compound	space group	functional	remark	result
Li2CoP2	P-4m2	DFT-r2SCAN	the magnetic order is undecided	highest magnetic moment on any atom 0.37 μ_B; magnetization 0.09 T; absolute DOS spin polarization at EF 2 %; energy of the lowest non-ferromagnetic order relative to the ferromagnetic state 0.1 meV per magnetic atom
NaYCu2O4	P4/mmm	DFT-r2SCAN	-	highest magnetic moment on any atom 0.48 μ_B; magnetization 0.00 T; energy of the lowest non-ferromagnetic order relative to the ferromagnetic state -42 meV per magnetic atom
ScZrCo	Fmmm	DFT-r2SCAN	-	highest magnetic moment on any atom 0.84 μ_B; magnetization 0.00 T; absolute DOS spin polarization at EF 0.0 %; energy of the lowest non-ferromagnetic order relative to the ferromagnetic state -26 meV per magnetic atom
AuCrTeSe	R3m	r2SCAN+rVV10	-	highest magnetic moment on any atom 2.94 μ_B; magnetization 0.00 T; energy of the lowest non-ferromagnetic order relative to the ferromagnetic state -1 meV per magnetic atom
Sr4Nb3O9	Immm	r2SCAN+rVV10	the magnetic order is undecided	highest magnetic moment on any atom 0.44 μ_B; magnetization 0.00 T; absolute DOS spin polarization at EF 0.0 %; energy of the lowest non-ferromagnetic order relative to the ferromagnetic state 0.0 meV per magnetic atom
Sm4Mn2Sb3O4	I4/mmm	DFT-r2SCAN	4f moments left out	highest magnetic moment on any atom 3.94 μ_B; magnetization 0.00 T; absolute DOS spin polarization at EF 0.0 %; energy of the lowest non-ferromagnetic order relative to the ferromagnetic state -340 meV per magnetic atom
Tl2MnTcCl6	C2/m	r2SCAN+rVV10	-	highest magnetic moment on any atom 4.36 μ_B; magnetization 0.00 T; energy of the lowest non-ferromagnetic order relative to the ferromagnetic state -50 meV per magnetic atom
Sr2MnZnSb2F2	P-4m2	DFT-r2SCAN	-	highest magnetic moment on any atom 4.09 μ_B; magnetization 0.00 T; energy of the lowest non-ferromagnetic order relative to the ferromagnetic state -197 meV per magnetic atom
Co3Cu2Be2Ga2	I4/mmm	DFT-r2SCAN	-	highest magnetic moment on any atom 0.66 μ_B; magnetization 0.00 T; absolute DOS spin polarization at EF 0.0 %; energy of the lowest non-ferromagnetic order relative to the ferromagnetic state -11 meV per magnetic atom
BaMoN2	P4/nmm	DFT-r2SCAN	-	highest magnetic moment on any atom 0.48 μ_B; magnetization 0.23 T; absolute DOS spin polarization at EF 7 %; energy of the lowest non-ferromagnetic order relative to the ferromagnetic state 6 meV per magnetic atom
K4TiWP4	I222	r2SCAN+rVV10	the magnetic order is undecided	highest magnetic moment on any atom 0.81 μ_B; magnetization 0.00 T; energy of the lowest non-ferromagnetic order relative to the ferromagnetic state -1 meV per magnetic atom
GdCo2NiB2	Cmmm	DFT-r2SCAN	the magnetic order is undecided	highest magnetic moment on any atom 7.05 μ_B; magnetization 1.26 T; absolute DOS spin polarization at EF 19 %
ScMoCrGa	P42/mmc	r2SCAN+rVV10	-	highest magnetic moment on any atom 3.58 μ_B; magnetization 0.00 T; energy of the lowest non-ferromagnetic order relative to the ferromagnetic state -269 meV per magnetic atom
Ca2CuN2	I4/mmm	DFT-r2SCAN	the magnetic order is undecided	highest magnetic moment on any atom 0.27 μ_B; magnetization 0.15 T; absolute DOS spin polarization at EF 80 %; energy of the lowest non-ferromagnetic order relative to the ferromagnetic state 3 meV per magnetic atom
Ta2NiH2	I-4	DFT-r2SCAN	the magnetic order is undecided	highest magnetic moment on any atom 0.34 μ_B; magnetization 0.12 T; absolute DOS spin polarization at EF 3 %; energy of the lowest non-ferromagnetic order relative to the ferromagnetic state 0.0 meV per magnetic atom
CaMnPH	P4/nmm	DFT-r2SCAN	-	highest magnetic moment on any atom 3.57 μ_B; magnetization 0.00 T; energy of the lowest non-ferromagnetic order relative to the ferromagnetic state -481 meV per magnetic atom